Formula; Space group; Case; Functional; Remark; Result
cubic Ta; Im-3m; isolated 0.66 nm thick (100) slab, [001] transport, 4 ML slab, 300 K; PBEsol on rescaled r2SCAN geometries; not checked against measurements; "G_ball/W (ΔEF = -0.2 eV) 9.07 G₀/nm; G_ball/W (ΔEF = -0.1 eV) 8.53 G₀/nm; G_ball/W (ΔEF = +0.1 eV) 7.96 G₀/nm; G_ball/W (ΔEF = +0.2 eV) 10.1 G₀/nm"
W; Im-3m; free-standing 1.11 nm thick (100) film, 7 atomic layers, 300 K, current along [011]; r2SCAN; "not checked against measurements; the relaxation wasn't fully converged; magnetic here, unlike the bulk, perhaps spuriously; functionals differ widely on its moments"; "ballistic conductance normalised to width 13.0 G₀/nm; ballistic conductance per unit cross-sectional area 0.908 ×10¹⁵ S/m²; area-normalized ballistic conductance relative to bulk 1.15; CRTA conductivity divided by the bulk value at identical τ 0.595; relative contribution of the majority spin channel to the total ballistic conductance 55 %"
hexagonal MoP; P-6m2; isolated 1.12 nm thick (10-10) slab, 8-atomic-layer slab with inequivalent surfaces, ordered F overlayer adsorbed on the P-terminated top at a coverage of 9.7 atoms nm⁻², current in the [1-210] direction at 300 K; PBEsol + non-self-consistent spin-orbit coupling on rescaled r2SCAN geometries; not checked against measurements; "ballistic conductance normalised to width 7.81 G₀/nm; ballistic conductance per unit cross-sectional area 0.544 ×10¹⁵ S/m²; area-normalized ballistic conductance relative to bulk 0.867; CRTA conductivity divided by the bulk value at identical τ 0.607; ballistic conductance relative to the clean film along the same crystal direction 0.973"
Al3Ti; I4/mmm; free-standing 0.79 nm thick (101) film, D022 structure, 9 atomic layers, both faces Al-terminated and cut 0.87 Å above the next Al layer, 300 K, current along [010]; r2SCAN; not checked against measurements; "G_ball/W (ΔEF = -0.2 eV) 5.90 G₀/nm; G_ball/W (ΔEF = -0.1 eV) 4.95 G₀/nm; G_ball/W (ΔEF = +0.1 eV) 3.84 G₀/nm; G_ball/W (ΔEF = +0.2 eV) 3.03 G₀/nm"
Pt; Fm-3m; free-standing 0.68 nm thick (111) film, 3 atomic layers, 300 K, current along [10-1]; PBEsol; not checked against measurements; "G_ball/W (ΔEF = -0.2 eV) 18.8 G₀/nm; G_ball/W (ΔEF = -0.1 eV) 19.0 G₀/nm; G_ball/W (ΔEF = +0.1 eV) 15.3 G₀/nm; G_ball/W (ΔEF = +0.2 eV) 14.9 G₀/nm"
NiAl; Pm-3m; free-standing 0.43 nm thick (100) film, 3 atomic layers, both faces Al-terminated, 300 K, current along [011]; r2SCAN; not checked against measurements; "G_ball/W (ΔEF = -0.2 eV) 7.27 G₀/nm; G_ball/W (ΔEF = -0.1 eV) 8.14 G₀/nm; G_ball/W (ΔEF = +0.1 eV) 8.74 G₀/nm; G_ball/W (ΔEF = +0.2 eV) 8.83 G₀/nm"
tetragonal TaAs; I4_1md; isolated 1.72 nm thick (100) slab, [010] transport, 10 ML slab, 300 K; RPBE on rescaled r2SCAN geometries; "not checked against measurements; very sensitive to the Fermi level"; "ballistic conductance normalised to width 2.74 G₀/nm; ballistic conductance per unit cross-sectional area 0.122 ×10¹⁵ S/m²; area-normalized ballistic conductance relative to bulk 3.01; CRTA conductivity divided by the bulk value at identical τ 1.64"
cubic Nb; Im-3m; isolated 1.15 nm thick (111) slab, [1-21] transport, 12 ML slab, 300 K; PBEsol on rescaled r2SCAN geometries; "not checked against measurements; functionals differ widely on its moments"; "G_ball/W (ΔEF = -0.2 eV) 12.2 G₀/nm; G_ball/W (ΔEF = -0.1 eV) 8.36 G₀/nm; G_ball/W (ΔEF = +0.1 eV) 7.72 G₀/nm; G_ball/W (ΔEF = +0.2 eV) 8.41 G₀/nm"